Simulation summary

| formula | symmetry | case | theory | result |
|---|---|---|---|---|
| Al$_5$P$_3$As$_2$ | Imm2, No. 44 | - | DFT (PBEsol) | bulk modulus B$_0$ 81 GPa |
| Ga$_4$BP$_5$ | I$\bar{4}$m2, No. 119 | - | GFN1-xTB (tight binding) | cell volume per atom 20.3 Å^3/atom |
| Na$_2$GeClBr$_3$ | Immm, No. 71 | - | DFT (r2SCAN) | electron effective mass m* 0.17 mₑ |
| Mg8Cu2AlZn | P422 | +1% uniaxial strain along [001] | DFT (r2SCAN) | average DOS within approximately ±0.4 eV of the Fermi level 0.339 states/eV per atom; energy difference ΔE with respect to the unstrained lattice 0.620 meV/atom; uniaxial stress (+ tensile, − compressive) 0.999 GPa |
| CaLaPdCu | F-43m | - | DFT (r2SCAN) | bulk modulus B$_0$ 60 GPa |
| Bi$_2$GeSb$_2$Te$_7$ | P$\bar{3}$m1, No. 164 | - | rVV10 | formation energy -0.16 eV atom⁻¹ |
| Cs5AuO2Te | P4/mmm | - | DFT (LDA) | lowest zone-center optical phonon frequency (negative if imaginary) 28.65 cm-1 |
| Ga$_2$Zn intermetallic | C2/m, No. 12 | - | DFT (PBEsol) | crystallographic density D$_x$ 6.867 g/cm3; cell parameter a 4.883 angstrom; lattice parameter b 2.786 angstrom; lattice angle β of the conventional cell 101.8 °; mean Zn-site bond distance (CN = 12) 2.813 angstrom |